- tetragonal V4Fe5Al(101) slab (#123), 11.1 Å thick: r2SCAN+rVV10 (remark: doubtful) magnetic moment 0.69 μB/atom